{"compound": "wurtzite gallium arsenide", "method": "PET-MAD-S 1.6 (machine-learned potential)", "isotropic aggregate V_S [km/s]": 2.768, "Debye temperature Θ_D from the average sound velocity [K]": 322.1, "measured": "GaAs (F-43m): transverse speed of sound = 3.35 km/s (single crystal, 300 K, piezoelectrically active shear mode); GaAs (zincblende, F-43m): Debye temperature = 346 K (from elastic constants)"}
{"compound": "LiNbS2", "space_group": "P-3m1", "method": "SevenNet-0 (machine-learned potential)", "isotropic aggregate V_S [km/s]": 2.650, "Debye temperature Θ_D from the average sound velocity [K]": 350.6}
{"compound": "TiVC2", "space_group": "Imma", "method": "SevenNet-l3i5 (machine-learned potential)", "isotropic aggregate V_S [km/s]": 5.445, "Debye temperature Θ_D from the average sound velocity [K]": 846.7}
{"compound": "Na3F2Cl", "space_group": "C2/m", "method": "PET-MAD-S 1.6 (machine-learned potential)", "isotropic aggregate V_S [km/s]": 2.564, "Debye temperature Θ_D from the average sound velocity [K]": 342.6}
{"compound": "Al3PAs2", "space_group": "P3m1", "method": "DFT (PBEsol)", "isotropic aggregate V_S [km/s]": 3.553, "Debye temperature Θ_D from the average sound velocity [K]": 419.6}
{"compound": "germanium selenide (GeSe)", "space_group": "P63/mmc", "method": "rVV10", "isotropic aggregate V_S [km/s]": 2.395, "Debye temperature Θ_D from the average sound velocity [K]": 274.4}
{"compound": "Ta2NbC3", "space_group": "C2/m", "system": "C2/m site ordering", "method": "PET-OMat-S (machine-learned potential)", "isotropic aggregate V_S [km/s]": 3.799, "Debye temperature Θ_D from the average sound velocity [K]": 560.4}
{"compound": "Mg3ZnO4", "space_group": "P4/mmm", "method": "optB88-vdW", "isotropic aggregate V_S [km/s]": 5.066, "Debye temperature Θ_D from the average sound velocity [K]": 780.2}
{"compound": "AlIn", "space_group": "R-3m", "method": "DFT (PBEsol)", "isotropic aggregate V_S [km/s]": 1.074, "Debye temperature Θ_D from the average sound velocity [K]": 131.6}
{"compound": "R8 silicon", "method": "vdW-DF-C09", "isotropic aggregate V_S [km/s]": 4.979, "Debye temperature Θ_D from the average sound velocity [K]": 620.7, "measured": "Si (Fd-3m): transverse speed of sound = 5420 m/s, or 5.42 km/s (average value), Debye temperature = 640 K (bulk value)"}
{"compound": "HfSiN2O", "space_group": "P21", "method": "DFT (PBE)", "isotropic aggregate V_S [km/s]": 2.854, "Debye temperature Θ_D from the average sound velocity [K]": 378.0}
{"compound": "Ge5SSe2Te2", "space_group": "P1", "method": "SevenNet-l3i5 (machine-learned potential)", "isotropic aggregate V_S [km/s]": 1.556, "Debye temperature Θ_D from the average sound velocity [K]": 175.5}
{"compound": "MgCd2ZnTe4", "space_group": "Cm", "method": "DFT (PBE)", "isotropic aggregate V_S [km/s]": 1.663, "Debye temperature Θ_D from the average sound velocity [K]": 172.0}
{"compound": "Mg4ZnSe5", "space_group": "C2/m", "method": "DFT (PBE)", "isotropic aggregate V_S [km/s]": 2.963, "Debye temperature Θ_D from the average sound velocity [K]": 356.9}
{"compound": "YInN2", "space_group": "P3m1", "method": "DFT (PBEsol)", "isotropic aggregate V_S [km/s]": 3.629, "Debye temperature Θ_D from the average sound velocity [K]": 506.0}
{"compound": "InAlO3", "space_group": "Imma", "method": "DFT (PBEsol)", "isotropic aggregate V_S [km/s]": 4.087, "Debye temperature Θ_D from the average sound velocity [K]": 628.9}